Calculations on PaAs (Fm-3m) with r2SCAN yield an As 4p-band center vs. EF (occupied states) of -3.33 eV.